DFT results

ωB97X-D3(BJ) gives gaseous HfCl3(NH3) (name: amminetrichlorohafnium) a Hirshfeld atomic charge of Hf of 0.46 e, a least positive chlorine partial atomic charge (Hirshfeld) of -0.25 e, a most positive Hirshfeld charge on a single Cl atom of -0.23 e, a Hirshfeld charge on the NH3 ligand of 0.27 e, a Hirshfeld spin on Hf of 0.88 and a Hirshfeld spin density on each chlorine atom of 0.02.